DFT results

With r²SCAN, we obtain for SiC [F-43m] (in shear on (110) along [001], other stresses relaxed) a distance between the Si-C neighbours that the load stretches most (at 17.5% shear strain) of 2.036 Å, a distance between the Si-C neighbours that the load stretches most (at 21% shear strain) of 2.090 Å, a distance between the Si-C neighbours that the load stretches most (at 24.5% shear strain) of 2.160 Å, a distance between the Si-C neighbours that the load stretches most (at 25.7% shear strain) of 2.204 Å, a distance between the Si-C neighbours that the load stretches most (at 26.2% shear strain) of 2.222 Å and a distance between the Si-C neighbours that the load stretches most (at 27.1% shear strain) of 2.257 Å. Calculations on gaseous Fe(CO)3(py) (name: tricarbonyl(pyridine)iron) with ωB97M-V//ωB97X-D3(BJ) (remark: spin-contaminated) yield a change in the anion's energy on relaxing from the neutral's geometry of -0.22 eV. Calculations on Pd dopant on the Si lattice site at the Shockley partial with 90° between its line and Burgers vector in silicon [Fd3̄m, No. 227] (Burgers vector 1/6⟨112⟩, line along ⟨110⟩, glide plane (111), core structure: glide set, with the single-period reconstruction, one defect per 15.4 Å of line) with r²SCAN yield a distance from Pd to its nearest atom (in the bulk, charge 0) of 2.34 Å, a Löwdin charge of Pd (in the bulk, charge 0) of 0.38 e and a relaxation volume (in the bulk, charge 0) of -2.1 Å³. With HSE, we obtain for Co on La's site in hexagonal La2O3 [P-3m1] (charge -1, spin 3/2, about C3v symmetry, nucleus: O with 1 Co at 2.00 Å and 3 La at 2.43 to 2.49 Å, 2.0 Å from the atom with the most spin, mean of 3 alike) a principal ¹⁷O hyperfine value (smallest in size) of -4.96 MHz, a principal ¹⁷O hyperfine value (middle in size) of -9.22 MHz, a principal ¹⁷O hyperfine value (largest in size) of -10.9 MHz and a core-polarization part of the isotropic ¹⁷O hyperfine coupling of 2.42 MHz. Calculations on V_N defect in the interface region of Al₂O₃ on Al₀.₂₅Ga₀.₇₅N(0001) (0.9 Å into the Al0.25Ga0.75N from interface 2, the N face, (000-1), of Al0.25Ga0.75N against Al2O3, total charge +2, reaction: H in the N vacancy → the vacancy + H on a nearby anion) with r2SCAN + harmonic transition-state theory (remark: one path at one site in one model; the products have a lower arrangement; only H's modes are counted; no tunnelling; not checked against measurements) yield a kinetic isotope effect on the reverse rate, hydrogen over deuterium (at 125 °C) of 4.2 and a kinetic isotope effect on the reverse rate, hydrogen over deuterium (at 400 °C) of 2.5. With harmonic transition-state theory on RPBE//rev-vdW-DF2, we obtain for the surface reaction HN(CH₃)₂_ads → N(CH₃)₂_ads + H_ads on Ti₅Si₃(0001), Si/Ti termination (remark: the program warned about an electronic state) a log10 of the forward rate constant in s⁻¹ (200 °C) of 6.4, a log10 of the forward rate constant in s⁻¹ (300 °C) of 7.6, a log10 of the forward rate constant in s⁻¹ (400 °C) of 8.5, a log10 of the backward rate constant in s⁻¹ (300 °C, per site at unit coverages) of -2.2 and a log10 of the reaction probability per collision from the gas (300 °C) of -4.2. Calculations on an O vacancy with added 2 H near the interface of amorphous La2O3 on amorphous HfO2 (0.5 Å into the amorphous HfO2 from interface 1) with HSE (remark: one site in one model; its depth differs with its charge) yield a net spin moment (charge state +1) of 1 μB and a largest Hirshfeld spin of one atom, on La (charge state +1) of 0.22 μB. With rev-vdW-DF2, we obtain for the band of the Mo-C stretch of C bonded to Mo and O (one mode per cell) at the reacting site after the step Mo(CO)6 → Mo(CO)5* + CO* on clean Cu(111) (simulation cell of 0.9 nm²) (remark: such values missed their lab check in r2SCAN+rVV10; the product may have lower forms) a harmonic wavenumber of 396 cm-1. Calculations on the reaction Ti-O + H2 → Ti-H + H-O of one molecule with one Ti-O bond in SrTiO₃ in the amorphous state (at one 1.79 Å bond picked for a low transition state, with the attacked Ti bonded to 5 O, and the leaving O to 1 Ti and 3 Sr at angles of 108°, 119° and 131° to the bond, at the transition state) with r2SCAN+rVV10 (remark: a learned potential made the glass; other bonds change too; reducing the cations instead may be far more favourable; the attacked bond doesn't fully break) yield a Bader charge of the attacked Ti of 2.20 e, a Bader charge of the leaving O of -1.29 e, a Bader charge of the molecule's attacking H of -0.42 e and a Bader charge of the transferred H of 0.34 e. With HSE06 (partly with r2SCAN force constants) + T-matrix, we obtain for a La dopant on an In site (La_In) in indium phosphide (charge-neutral) (remark: not checked against measurements; from a small supercell, whose images affect the defect strongly) a lowest resonant phonon-scattering frequency (sharp or broad, from the scattering phase shifts) of 1.3 THz. With r²SCAN, we obtain for a Si DB backed by three O atoms near the Si(110)/SiO₂ interface (4.3 Å into the amorphous SiO2 from interface 2, total charge 0, reaction: Si• + HF → Si-F + H) (remark: one path at one site in one model; may include a change elsewhere in the stack; not checked against measurements) a reaction energy from separated reactants to separated products of -1.03 eV. With r²SCAN, we obtain for a B vacancy defect (Vac_B) in h-boron nitride (total magnetization (μB): 2 for q = -1, 1 for q = -2) (remark: one vibration describes it poorly; the carrier changes its orbital on the way; such barriers missed their lab check, and real ones can be far lower) a Marcus capture barrier (hole capture at charge -2) of 1.33 eV. Calculations on the reaction Sr* + F* + HNMe2(g) → Sr(NMe2)* + HF(g) at a top Sr atom (originally bonded to 7 F) on (111) SrF₂ surface (cell area 1.29 nm²) with rev-vdW-DF2//r2SCAN+rVV10 (remark: not checked against measurements) yield a reaction energy of the ligand's uptake of 2.21 eV. With r²SCAN, we obtain for a free-standing 1.15 nm diameter [2-1-10] nanowire of Ta2N [P-3m1] (24 atoms per repeat, as Ta16N8, 300 K, current along the wire) (remark: not checked against measurements; magnetic here, unlike the bulk, perhaps spuriously) a ballistic conductance (Fermi level shifted by -0.2 eV) of 5.33 G₀, a ballistic conductance (Fermi level shifted by -0.1 eV) of 5.25 G₀, a ballistic conductance (Fermi level shifted by +0.1 eV) of 4.91 G₀ and a ballistic conductance (Fermi level shifted by +0.2 eV) of 6.40 G₀. With RPBE//r2SCAN+rVV10, we obtain for the removal of one surface atom as SiF4(g) on initially bare Si₀.₅Ge₀.₅(100)-p(2×2) with buckled dimers after adsorption of 6.5 HF per nm² (cell area 1.23 nm²) (remark: not checked against measurements; a rebuilt layer, which a real surface needn't reach; an upper bound; one random arrangement of the alloy) a removal energy (at the easiest site found, with any ligands taken from the surface) of 1.48 eV. With HSE, we obtain for a Ta dopant on a Hf site complexed with a Lu dopant on a Hf site (Ta_Hf–Lu_Hf) in monoclinic hafnium oxide [P2₁/c, No. 14] (q = +1, S = 1/2, approximately C1 symmetry) a net spin on all the Hf atoms of -0.03 electrons, a net spin on all the Lu atoms of 0.00 electrons, a net spin on all the O atoms of 1.04 electrons and a net spin on all the Ta atoms of 0.00 electrons.